Calculated properties

PET-OMAD-S (machine-learned potential) gives Sb substituting for Cu in stannite Cu2ZnSiTe4 (space group I-42m) (1 in 8) a ΔE_sub of 2.36 eV. GGA-PBEsol gives a Sb_Al center in MoSi2-type Au2Al (sublattice concentration 1/9) a ΔE_sub of 1.78 eV. PBEsol+SOC predicts that a Li_Pd center in L12 TiPd3 (sublattice concentration 1/24) has a ΔE_sub of 1.06 eV. HSE predicts that a Bi_Nb center (6-fold site) in hexagonal perovskite Ba5Nb4O15 (sublattice concentration 1/4) (remark: doubtful: it includes the strain energy of another functional's geometry) has a ΔE_sub of 7.88 eV.